Crystal  Space group  Theory  Formation enthalpy [eV atom⁻¹]  experiment
BeCr2O4  Pnma  r2SCAN+U  -2.58  -
CaZn7O8  P3m1  HSE06 hybrid DFT  -1.69  -
ilmenite KSbO3  -  r2SCANh  -1.77  -
B27 HfB  -  r2SCAN meta-GGA  -0.79  HfB (phase not stated): formation enthalpy = -47 kcal/mol, or -1.02 eV/atom (298 K)
InAsSe  Cmc21  r2SCAN+rVV10  -0.39  -
InAsTe3  R3m  r2SCAN+rVV10  -0.18  -
BiAs2Te3  P-3m1  r2SCAN+rVV10  -0.05  -
Pd6AlSe2  I4mm  r2SCAN meta-GGA  -0.45  -